First-principles data

PET-OMat-S (machine-learned potential) gives Ni substituting for Co (next to 6 Fe and 2 Mn) in MnFe5Co6 (space group C2/m) (1 in 12) a substitutional energy of 0.22 eV.
PET-OMat-S (machine-learned potential) predicts that Sc substituting for Ag in chalcopyrite AgGaS2 (space group I-42d) (1 in 16) has a substitutional energy of -1.87 eV.
DFT-PBEsol gives Ca_La in La2RuNi3 (space group R-3m, rhombohedral) (1/8 substitution) a substitutional energy of 0.62 eV.
DFT-PBEsol predicts that Zr_Ti in Ba2TiFeO6 (space group Fm-3m, cubic) (1/4 substitution) (remark: doubtful) has a substitutional energy of -0.85 eV.
DFT-HSE06 predicts that Al_Si in Rh2Si (space group Pnma, orthorhombic) (1/8 substitution) has a substitutional energy of 0.16 eV.
vdW-DF-cx gives Pb_Sc in thortveitite-type scandium pyrosilicate (1/6 substitution) (remark: doubtful: it includes the strain energy of another functional's geometry) a substitutional energy of 7.67 eV.
DFT-PBEsol gives Ge_Ga (site 3 of 3) in Ba2Pt3PdGa4 (space group C222, orthorhombic) (1/12 substitution) a substitutional energy of -0.01 eV.
DFT-PBEsol gives S substituting for N in U2N2Te (space group I4/mmm) (1 in 10) (remark: doubtful) a substitutional energy of 2.40 eV.
DFT-HSE06 gives Si_B in Ga2AlBN4 (space group P-42m, tetragonal) (1/4 substitution) a substitutional energy of 0.78 eV.
MACE-MPA-0 (machine-learned potential) gives C_P (site 1 of 2) in Al2PAs (space group R3, rhombohedral) (1/8 substitution) a substitutional energy of 1.92 eV.
DFT-HSE06 gives Nb_Ru in Ru2Al3 (space group I4/mmm, tetragonal) (1/10 substitution) (remark: doubtful: it includes the strain energy of another functional's geometry) a substitutional energy of 2.12 eV.
N12 predicts that Ta_Se in cupric selenate (CuSeO4) (space group C2/c, monoclinic) (1/6 substitution) (remark: doubtful: it includes the strain energy of another functional's geometry) has a substitutional energy of -5.42 eV.
DFT-HSE06 gives Lu_Ti in Ti3Sn (space group Pm-3m, cubic) (1/24 substitution) a substitutional energy of 0.55 eV.
PET-OMAD-S (machine-learned potential) gives Hf_Nb (7-fold site) in Nb3B4 (space group C2/m, monoclinic) (1/15 substitution) a substitutional energy of -0.11 eV.
DFT (LDA) predicts that Nb_Al in Heusler TaCo2Al (1/8 substitution) (remark: doubtful: it includes the strain energy of another functional's geometry) has a substitutional energy of 2.44 eV.
DFT-PBEsol gives Ni_Co in MnCoPtZn (space group F-43m, cubic) (1/8 substitution) a substitutional energy of -0.37 eV.
DFT-r2SCAN predicts that Sc_Ca in orthorhombic CaVO3 (1/8 substitution) has a substitutional energy of -1.39 eV.
DFT-PBEsol predicts that N_O (6-fold site) in Ca6TaO8 (space group I4/mmm, tetragonal) (1/16 substitution) has a substitutional energy of 2.81 eV.
DFT-HSE06 predicts that Zr_Sc in YScCu2Ga2 (space group P-3m1, trigonal) (1/6 substitution) has a substitutional energy of 0.26 eV.
DFT-r2SCAN gives Hg_Ga (site 2 of 2) in Ga2Al3BN6 (space group R3, rhombohedral) (1/8 substitution) a substitutional energy of 5.49 eV.
DFT-r2SCAN predicts that Ti_Zr (8-fold site) in Zr5MnSb3 (space group P63/mcm, hexagonal) (1/20 substitution) has a substitutional energy of 0.48 eV.
OFR2 predicts that I_Se in titanium(II) selenide (TiSe) (space group P-6m2, hexagonal) (1/18 substitution) (remark: doubtful: it includes the strain energy of another functional's geometry) has a substitutional energy of 2.37 eV.
DFT (LDA) gives Mg substituting for In (4-fold site) in In2Ga2N3As (space group R3m) (1 in 8) (remark: doubtful: it includes the strain energy of another functional's geometry) a substitutional energy of -1.57 eV.
DFT-HSE06 gives Fe_Ru (site 1 of 2) in Ba4Ru3O10 (space group Cmce, orthorhombic) (1/6 substitution) (remark: doubtful: it includes the strain energy of another functional's geometry) a substitutional energy of -0.80 eV.
PET-MAD-S 1.6 (machine-learned potential) gives Ga_Ge in Ca2Cu3Ge (space group P63/mmc, hexagonal) (1/6 substitution) a substitutional energy of 0.37 eV.
r2SCAN+SOC gives P_Se (3-fold site) in V2Se3 (space group P21/m, monoclinic) (1/18 substitution) (remark: doubtful: it includes the strain energy of another functional's geometry) a substitutional energy of 0.90 eV.
DFT-PBEsol gives Hf_Ca (next to 3 Ga, 7 In and 3 Pt) in Ca2Pt2In3Ga (space group Cm, monoclinic) (1/8 substitution) a substitutional energy of 1.07 eV.
MACE-MPA-0 (machine-learned potential) predicts that Pt_Pd in HfPd (space group Cmcm, orthorhombic) (1/12 substitution) has a substitutional energy of -0.96 eV.
optB88-vdW predicts that Br_Se (site 1 of 2) in Pd3NiSe6 (space group R3, rhombohedral) (1/24 substitution) (remark: doubtful: it includes the strain energy of another functional's geometry) has a substitutional energy of -0.53 eV.
DFT-r2SCAN predicts that K_Sr in SrSc2TiO6 (space group Pmn21, orthorhombic) (1/4 substitution) has a substitutional energy of 4.57 eV.
DFT-r2SCAN predicts that Cd_Y in fergusonite yttrium orthoniobate (1/4 substitution) has a substitutional energy of 9.39 eV.
DFT-PBEsol gives P_C (site 3 of 4) in Hf2Ti3Nb3C4 (space group P3m1, trigonal) (1/16 substitution) a substitutional energy of 1.05 eV.